When interstitial H at the Σ5(310)[001] STGB in CsCl-type NiAl (solute coverage 1.29 atoms/nm²) is calculated with DFT (r2SCAN) (remark: not checked against measurements), the segregation energy from the same sort of site in bulk NiAl (negative if bound) (most stable site) is -0.80 eV.